compound, case, theory, remark, result
anatase-type TiO2 containing 1 interstitial Li and 1 Ti-site Al for every 8 formula units, "space group P222, fully optimized lattice, most stable atomic arrangement found", HSE06 on r2SCAN+rVV10 geometries, not checked against measurements, theoretical E_g 3.6 eV
rutile TiO2 with 2 Ti replaced by Al and 1 oxygen vacancy in a supercell of 8 formula units, "lowest-energy configuration found, (110) film epitaxially strained to RuO2, space group Cm", HSE06 on r2SCAN+rVV10 geometries, not checked against measurements, theoretical E_g 3.8 eV
tetragonal (P42/nmc) Hf0.5Zr0.5O2 with N on 9.38% of the anion sites and compensating vacancies on 4.69% of the O sites, "stress-free, one quasi-random Hf16Zr16O55N6 cell", HSE06 on r2SCAN+rVV10 geometries, not checked against measurements, theoretical E_g (counting any defect levels) 4.9 eV
polar orthorhombic (Pca21) ZrO2 with Sn on 12.5% of the cation sites, "stress-free, one quasi-random Zr28Sn4O64 cell, lowest unconstrained path found for polarization reversal in 32 formula units", HSE06 on r2SCAN+rVV10 geometries, the saddle is unconfirmed, theoretical E_g (at the transition state) 5.5 eV
180° domain wall on (010) in polar orthorhombic (Pca21) HfO2, "with the tetragonal pattern reversed and the polar layers shifted by half a cell, at +1% biaxial strain across the polar axis", r2SCAN+rVV10, not checked against measurements, "theoretical E_g (of a single domain, on the supercell's k-mesh) 5.0 eV; theoretical E_g (with the walls, on the supercell's k-mesh) 4.3 eV; valence-band edge shift with respect to the single domain 0.46 eV; ΔE_c relative to a single domain -0.24 eV"
"layered hexagonal AlN doped with 25 cat% Sc, held flat", "fully relaxed, single Al36Sc12N48 SQS", HSE06 on r2SCAN+rVV10 geometries, this method missed its lab check, theoretical E_g (counting any defect levels) 3.1 eV
"layered hexagonal AlN doped with 27.1 cat% Sc, held flat", "pinned to the wurtzite polymorph's (0001) surface mesh, biaxial in-plane strain of -1%, cation disorder from a single Al35Sc13N48 SQS", HSE06 on r2SCAN+rVV10 geometries, this method missed its lab check, theoretical E_g (counting any defect levels) 2.8 eV
"HfO2 (polar orthorhombic, No. 29) doped with Lu and Nb on 6.25% and 6.25% of the cation sites respectively", "σ = 0, Hf28Lu2Nb2O64 SQS (one configuration), lowest path found for P reversal of 32 f.u., no constraint on the path", HSE06 on r2SCAN+rVV10 geometries, -, theoretical E_g (at the transition state) 4.6 eV
antipolar orthorhombic Pbca ZrO2 with a titanium cation fraction of 6.25%, "lattice-matched to the polar phase's (111) plane under +3% biaxial strain, own minimum-energy orientation, cation disorder from a single Zr30Ti2O64 SQS", DFT (r2SCAN), not checked against measurements, theoretical E_g (counting any defect levels) 3.2 eV
SrZrO3 (perovskite), "orthorhombic Pnma film, (111) epitaxy, isotropic in-plane strain 0%", DD-PBE0 on r2SCAN+rVV10 geometries, not checked against measurements, theoretical E_g 5.8 eV
180° domain wall on (110) in polar orthorhombic (Pca21) ZrO2, "a twin that exchanges a and b, by the operation (b,-a,-c)", r2SCAN+rVV10, not checked against measurements, "theoretical E_g (of a single domain, on the supercell's k-mesh) 4.4 eV; theoretical E_g (with the walls, on the supercell's k-mesh) 4.3 eV; valence-band edge shift with respect to the single domain 0.03 eV; ΔE_c relative to a single domain -0.08 eV"
m-phase Hf0.5Zr0.5O2 (P21/c) with a carbon content of 3.12% of all cations, "fully relaxed, single Zr16Hf15CO64 SQS", DFT (LDA), not checked against measurements, theoretical E_g (counting any defect levels) 3.7 eV